When the reaction Ru(tmm)(CO)3 → Ru(tmm)(CO)2* + CO (Ru(tmm)(CO)3 = tricarbonyl(trimethylenemethane)ruthenium) at a full inhibitor layer of bis(dimethylamino)dimethylsilane (bound by SiMe2(NMe2)2 + H* → SiC4H12N* + C2H7N; 2.0 per nm²) on amorphous TiO2 surface with an OH density of 4.1 nm⁻² (1.46 nm² cell, gas at 10 Pa) is calculated with transition-state theory on r2SCAN+rVV10 (remark: not checked against measurements; one patch of a glass that a learned potential made; with estimated vibrations), the lg(r_net / s⁻¹) per site, competing pathways excluded, T = 150 °C is -16.7, the lg(r_net / s⁻¹) per site, competing pathways excluded, T = 250 °C is -13.7 and the lg(r_net / s⁻¹) per site, competing pathways excluded, T = 350 °C is -11.6.
When one Ne atom in Si32C16O48H32 supercell representing OSG (SiCOH) with one CH2 bridge per three oxygen bridges (at one cell's bottleneck, in a ring of 7 Si and 7 O atoms, centred 2.46 Å from the nearest atom of the undisturbed glass, closest contact Ne to O 2.57 Å) is calculated with PBE0-D3(BJ) on r2SCAN+rVV10 geometries (remark: not checked against measurements; the glass is a bond-switching model), the permeation barrier (highest point on the lowest-barrier path through the glass, relative to the free gas) is 0.19 eV and the overall diffusion barrier along the optimal minimum-energy path (MEP) through the glass, referenced to the lowest-energy site is 0.24 eV.